Task: estimate the HSE06 ΔSCF on r2SCAN+rVV10 geometries result for a surface O atom (bonded to 2 Hf; accepting an H bond from O; level with the adsorbate-free surface's top heavy atom) beside intact adsorbed H2O2 on bare m-HfO2(001) surface (coverage = 0.95/nm2) (remark: its lab check passed, but had no case like this; the surface is metastable, as it has a lower form; at best metastable, as a reacted form is lower; a bond of the surface opens).
Answer: O 1s binding energy (referenced to the vacuum level of the adsorbate-free surface, calibrated to one measured line) 535.38 eV and ΔBE(O 1s) vs. the substrate peak -0.67 eV

Task: estimate the r2SCAN ΔSCF on r2SCAN+rVV10 geometries result for a surface O atom (bonded to C and Si, and to Hf of the adsorbate; 0.8 Å below the adsorbate-free surface's top heavy atom) beside intact adsorbed HfCl4 on (101) surface of α-cristobalite SiO2 with OCH3 at a coverage of 4.9 nm⁻² (coverage = 0.61/nm2) (remark: its lab check passed, but had no case like this).
Answer: O 1s binding energy (referenced to the vacuum level of the adsorbate-free surface, calibrated to one measured line) 538.08 eV, ΔBE(O 1s) vs. the substrate peak 1.23 eV, initial-state O 1s chemical shift referenced to the substrate signal 1.38 eV and final-state component of the O 1s CLS (referenced to the substrate line) -0.15 eV